| Crystal | Symmetry | Functional | States at the Fermi level per eV per atom of its element (Zr 4d) | States at the Fermi level per eV per atom of its element (Ag 4d) |
|---|---|---|---|---|
| intermetallic MgZr4Ag | P4/mmm, #123 | r²SCAN | 0.86 | 0.036 |